Formula; Space group; System; Theory; Remark; Result
bare Si(111), with adatoms and rest atoms (2×2); -; "surface Si atom (bonded to 4 Si; 1.9 Å below the adsorbate-free surface's top heavy atom; one of 2 alike) beside reacted InMe3 (split into CH3In (on Si) and 2 × CH3 (on Si)), coverage 0.65 per nm²"; r²SCAN ΔSCF on r²SCAN+rVV10 geometries; "its lab check passed, but had no case like this; the real surface's full reconstruction is left out; other products may be lower"; "core-level Si 2p3/2 binding energy (from the vacuum level of the adsorbate-free surface, calibrated to one measured line) 103.85 eV; core-level Si 2p3/2 binding-energy shift (relative to the substrate's own line) -0.23 eV; initial-state part of the Si 2p3/2 shift (relative to the substrate's own line) -0.25 eV; final-state (screening) part of the Si 2p3/2 shift (relative to the substrate's own line) 0.02 eV"
hydrolytic cleavage of the silicon–germanium bond of the SiGe model compound Si(GeH₃)(OH)₂-GeH₃ by H2O in an aqueous medium; -; no further explicit waters, etchant at 1 mol/L, direct path with no adduct; DLPNO-CCSD(T)/CBS//B3LYP-D4 plus ωB97M-V/SMD solvation; this method missed its lab check; "Gibbs energy of the reactant complex relative to the separated reactants (25 °C) 6.7 kJ/mol; Gibbs energy of the transition state relative to the separated reactants (Si-O forms, Si-Ge breaks and H transfer, 25 °C) 134.0 kJ/mol; Gibbs energy of the product complex relative to the separated reactants (25 °C) -82.9 kJ/mol"
ordered Mg₀.₇₅Cd₀.₂₅Te; P4̄3m; Ti(Cd), an ordered alloy; HSE06; this method missed its lab check on levels; emission width at 300 K (electron capture at charge +1) 0.31 eV
wurtzite GaN; P63mc; Mn on Ga's site next to interstitial H, charge +1, spin 2, about Cs symmetry, nucleus: Ga with 4 N at 1.92 to 1.99 Å, 2.78 Å from the atom with the most spin; r²SCAN on HSE06 geometries; -; "quadrupole coupling eQVzz/h of ⁶⁹Ga 18.2 MHz; net spin on the atom (in its Voronoi cell) 0.005 electrons"
4H-SiC; P63mc; S on C's site next to a vacancy of Si, on the hexagonal site of C and the quasi-cubic site of Si, net spin 1 μB at charge -1 and 0 μB at charge -2; DD-r²SCAN + one-dimensional multiphonon theory with HSE06 coupling; such values missed their lab check badly, and real capture can be far faster; direct multiphonon capture cross-section at 300 K (electron capture at charge -1) 2.1e-19 cm²
ScF₃(100) at its fivefold site; -; ligand transfer F* + Zn(CH3)2 → CH3* + ZnF(CH3), which hands CH3 to a top Sc atom (originally bonded to 5 F), 1.62 nm² cell; ωB97M-V//r²SCAN+rVV10; "not checked against measurements; the product has a lower form"; reaction energy (from the separated reactants to the separated products) 2.12 eV
Ni2Si; Pnma; dissolved W, rich limits set by the pure elements or spontaneous vacancies, ignoring other compounds; RPBE on r²SCAN geometries; the same calculation in r2SCAN missed its lab check; "equilibrium activation energy of diffusion by Ni vacancies, from its most stable site (Ni-rich) 2.79 eV; equilibrium activation energy of diffusion by Ni vacancies, from its most stable site (Si-rich) 1.86 eV"
rocksalt magnesium monoxide; -; Hf(Mg), charge +1, 1 unpaired electron; r2SCAN; -; "on-site force constant of Hf (softest direction) 24.1 eV/Å²; on-site force constant of Hf (intermediate direction) 25.8 eV/Å²; on-site force constant of Hf (stiffest direction) 25.8 eV/Å²"
Al-on-Zn substitutional defect near the amorphous Al₂O₃/amorphous InGaZn₄O₇ heterointerface; -; 6.9 Å into the amorphous InGaZn4O7 from interface 2, at a site bonded to 4 O; HISS; "one site in one model; shallow levels aren't counted"; stable charge across the gap of amorphous InGaZn4O7 1 e
cubic yttrium(III) oxide; -; Ti(Y), in its lowest form at each charge; HSE06; not checked against measurements; "transition level above valence band (0/-1) 5.28 eV; pressure coefficient of the transition level's height above the valence band (0/-1) 45 meV/GPa; pressure coefficient of the transition level's depth below the conduction band (0/-1) -16 meV/GPa"
amorphous phase of In-Ga-Zn-O with 1:1:2 cation stoichiometry; -; "O atom (bonded to 2 In and 1 Zn; 3.20 Å from the defect) at an O vacancy with one H 2.4 Å away (charge -1; as H on metal; the missing O was bonded to 1 In, 1 Ga and 2 Zn; the metals nearest to the vacant site are Zn at 1.5 Å, Zn at 1.6 Å, In at 2.0 Å, Ga at 3.0 Å and Ga at 3.6 Å)"; r2SCAN; "such values missed their lab check; a learned potential made the glass; it may ionize in a larger cell; metals trap two of the electrons, and in HSE06 such forms are almost never as stable as charge +1; includes a lasting rearrangement of the glass"; "quadrupole coupling C_Q of ¹⁷O 6.52 MHz; field-gradient asymmetry η 0.30"
tungstic oxide (WO₃); P2₁/c; Re(W), in the growth that favours it most, with chemical potentials relative to the elements of -3.75 eV for Re and -5.96 eV for W; r²SCAN with HSE06 band edges; not checked against measurements; "formation energy with Fermi level at valence band top (charge +1) -2.06 eV; formation energy with Fermi level in mid gap -0.51 eV"
GaAs; F-43m; Ni on Ga's site at the Ga core of the perfect 60° dislocation, Burgers vector 1/2⟨110⟩, line along ⟨110⟩, glide plane (111), core structure: glide set, with a 5/7 ring and a single period, one defect per 16.0 Å of line; r2SCAN; "not checked against measurements; includes the potential of a charged line, which depends on the cell"; transition level above the bulk valence band (0/-1, at the core) 0.49 eV
amorphous InGaZnO4 with 6.9 OH per nm²; -; reaction OH* + H2S → SH* + H2O (surface group's replacement), 1.16 nm² cell; r²SCAN+rVV10; "not checked against measurements; one patch of a glass that a learned potential made"; "adsorption energy before reaction (negative if bound) -0.65 eV; reaction energy (from the separated reactants to the separated products, at the best site found) -0.51 eV"
α-cristobalite SiO₂(101) slab with single (Q3) silanols at a coverage of 4.9 nm⁻²; -; "C atom (in a molecule with no bond to the surface; bonded to H, 2 C and Ru; one of 5 alike) of intact adsorbed RuCpEt(CO)2, coverage 0.61 per nm²"; r²SCAN ΔSCF on r²SCAN+rVV10 geometries; not checked against measurements; "core-level C 1s binding-energy shift (relative to C bonded to H, 2 C and Ru in gaseous RuCpEt(CO)2) -0.02 eV; initial-state part of the C 1s shift (relative to C bonded to H, 2 C and Ru in gaseous RuCpEt(CO)2) 0.55 eV; final-state (screening) part of the C 1s shift (relative to C bonded to H, 2 C and Ru in gaseous RuCpEt(CO)2) -0.57 eV"
Ge(110):H, one H on each top Ge atom, after substituting Br for 8.8 H per nm²; -; reaction H(surface) + 1/2 Br2(g) → Br(surface) + 1/2 H2(g), 1.36 nm² cell; RPBE//r²SCAN+rVV10; "r2SCAN+rVV10 missed its lab check on metals; a rebuilt layer, which a real surface needn't reach"; mean reaction energy (from zero up to this coverage) -0.79 eV
wurtzite GaN co-doped with Mg (16.7% of cation sites) and Si (16.7% of cation sites); -; (0001) film at 0% biaxial strain, one quasi-random Ga32Mg8Si8N48 cell, uniform polarization reversal through the layered hexagonal structure; r²SCAN+rVV10; not checked against measurements; "switching barrier 526.7 meV per formula unit; energy of the reversed state relative to the start, with the dopants left in place 3.1 meV per formula unit; spontaneous polarization (half the charge switched along c) 134.5 μC/cm²"
C_Se + V_Se pair on opposite faces of a free-standing 2H-MoSe₂ monolayer; -; -; r²SCAN+rVV10; -; most stable charge with Fermi level in mid gap 0.00 e
interstitial O near the interface of amorphous Al2O3 on amorphous In3GaZn2O8; -; 2.9 Å into the amorphous Al2O3 from interface 2, bonded to 2 Al + 1 In at charge +2, bonded to 2 Al + 1 Zn at charge -2; HSE06; "one site in one model; the defect moves or rebonds away from this site; this method missed its lab check"; isotropic O-17 hyperfine coupling of the atom with the most spin (charge state +1) -55.4 MHz
Ta₅N₆ (tantalum nitride); P6₃/mcm; Hfᵢ; RPBE on r²SCAN geometries; "not checked against measurements; it pushes an atom of Ta off its site"; solution energy (against bulk Hf) 0.20 eV
Ru(0001) slab with an ordered (2×2) overlayer of O adatoms in threefold hcp positions (¼ monolayer); -; N atom (bonded to 2 C and Si) of intact adsorbed SiH2(NEt2)2, coverage 0.57 per nm²; r²SCAN ΔSCF on r²SCAN+rVV10 geometries; "not checked against measurements; partly dissociated, with a bond stretched by over 18%; at best metastable, as a reacted form is lower; a bond of the surface opens"; "core-level N 1s binding-energy shift (relative to N bonded to 2 C and Si in gaseous SiH2(NEt2)2, after adding the adsorbate-free surface's work function) -0.21 eV; initial-state part of the N 1s shift (relative to N bonded to 2 C and Si in gaseous SiH2(NEt2)2, after adding the adsorbate-free surface's work function) 1.92 eV; final-state (screening) part of the N 1s shift (relative to N bonded to 2 C and Si in gaseous SiH2(NEt2)2, after adding the adsorbate-free surface's work function) -2.13 eV"
rutile TiO2; P42/mnm; Zn on Ti's site, net spin 1 μB at charge -1 and 0 μB at charge -2; DD-r²SCAN + one-dimensional multiphonon theory with HSE06 coupling; "one charge is never the lowest (negative U); depends on the cell's size; the host also self-traps holes; from an extrapolated curve; other routes probably dominate; such values missed their lab check badly, and real capture can be far faster"; direct multiphonon capture cross-section at 300 K (hole capture at charge -2) 4.2e-16 cm²
an O vacancy with added 2 H near the interface of Al2O3 on 4H-SiC(0001); -; 0.8 Å into the amorphous Al2O3 from interface 1, the Si face, (0001), of 4H-SiC against Al2O3; HSE06; one site in one model; net spin moment (charge state 0) 0.00 μB
adsorbate-free Ir(111); -; "Cl atom (bonded to P; one of 3 alike) of intact adsorbed PCl3, coverage 0.98 per nm²"; r²SCAN ΔSCF on r²SCAN+rVV10 geometries; "not checked against measurements; at best metastable, as a reacted form is lower"; "core-level Cl 2p3/2 binding-energy shift (relative to Cl bonded to P in gaseous PCl3, after adding the adsorbate-free surface's work function) -1.62 eV; initial-state part of the Cl 2p3/2 shift (relative to Cl bonded to P in gaseous PCl3, after adding the adsorbate-free surface's work function) 0.80 eV; final-state (screening) part of the Cl 2p3/2 shift (relative to Cl bonded to P in gaseous PCl3, after adding the adsorbate-free surface's work function) -2.42 eV"